Simulation summary

According to r²SCAN, Ca2IrZn7 in P-4m2 has an average volume per atom of 18.0 Å³ per atom. According to r2SCAN+rVV10, Ba4As in Fdd2 has a bare plasma frequency ωpl of 0.33 eV, a root-mean-square Fermi velocity of 1.42 ×10⁵ m/s, a resistivity–mean free path product (ρλ) of 689 ×10⁻¹⁶ Ω m², a minimum plasma frequency of 0.27 eV, a maximum plasma energy ħω_p of 0.41 eV and a ρ0λ along the best axis of 503 ×10⁻¹⁶ Ω m². At the r2SCAN+rVV10 shifted to the HSE06 gap level, K3TlIn2Br6 in C2/m shows a long-wavelength limit of the optical refractive index n∞ of 1.93, an ε∞ of 3.71, a n(589 nm) of 2.00, a birefringence in the long-wavelength limit of 0.012, a refractive-index anisotropy at 589 nm of 0.015 and an Abbe number of 16. According to HSE, YMnGaO5 in Pbam has a computed energy band gap of 3.38 eV. According to r²SCAN, V6CrGe in Amm2 has a formation energy per atom of -0.14 eV/atom. At the r²SCAN level, AgAu3Zn in P-1 shows a formation energy per atom of -0.14 eV/atom. According to r²SCAN, LaAu2Zn2 in I4/mmm has a formation energy per atom of -0.62 eV/atom. According to r2SCAN+rVV10, ZrBi2 in C2/m has an average volume per atom of 27.3 Å³ per atom. At the r²SCAN level, Ra2SnO4 in I4/mmm shows a m*_DOS (electrons) of 0.32 m0, an electron effective density of states (Nc) at 300 K of 4.5e+18 cm⁻³, an E_CB2 − E_CB1 of 1.48 eV, an effective mass of a hole (m*h) of 1.7 m0, a hole density-of-states effective mass of 4.2 m0 and an effective DOS Nv (T = 300 K) of 2.1e+20 cm⁻³. According to r²SCAN, MoRu3 in Pmm2 has an elastic stiffness C44 of 167 GPa, an elastic stiffness C55 of 158 GPa and an elastic stiffness C66 of 174 GPa. According to r²SCAN, Ni7AlGe2 in I4/mmm has a R(450 nm) of 51 %, a R(550 nm) of 59 %, a R(633 nm) of 64 % and a R(650 nm) of 65 %. At the r2SCAN+U level, NaUO(PO4) in C2/c shows an electron effective mass along c of 3.0 m0 and an electron effective mass along the b axis of 31 m0. According to HSE, GaPo in P-6m2 has a computed energy band gap of 0.13 eV. According to r2SCAN+rVV10 shifted to the HSE06 gap, Rb3La3US8 in R-3m has a computed absorption threshold measured from the band-gap energy of 0.04 eV, a direct absorption edge (α = 10 μm⁻¹) of 4.78 eV, a direct optical absorption coefficient α at λ = 589 nm of 0.00 per μm and an ideal solar conversion efficiency of a 0.5 micron thick PV cell without phonon-assisted absorption of 6.8 %. According to r2SCAN+rVV10, Nd(NO3)(SO4)·3H2O in P2_1/m (remark: 4f levels left out) has a slope of Eg versus pressure of 6.1 meV/GPa, a computed derivative of the band gap with respect to ln V of -0.22 eV and an inverse volume compressibility of 36.3 GPa. At the r2SCAN shifted to the HSE06 gap level, Li4BeH6 in Cc shows a long-wavelength limit of the optical refractive index n∞ of 1.71, an ε∞ of 2.91, a n(589 nm) of 1.74, a birefringence in the long-wavelength limit of 0.024, a refractive-index anisotropy at 589 nm of 0.027 and an Abbe number of 27.